Calculated properties

With PBEsol ΔSCF on r2SCAN+rVV10 geometries, we obtain for a surface Cu atom (bonded to 9 Cu, and to Br of the adsorbate; level with the adsorbate-free surface's top heavy atom; one of 9 alike) beside reacted SbBr3 (split into Sb (on Cu) and 3 × Br (on Cu)) on bare Cu(111) surface (coverage 1.14 × 10¹⁴ cm⁻²) (remark: its lab check passed, but had no case like this; other products may be lower) a Cu 2p3/2 core-level binding energy relative to EF (calibrated against one experimental peak) of 932.63 eV and a ΔEB(Cu 2p3/2) relative to the substrate line of -0.18 eV.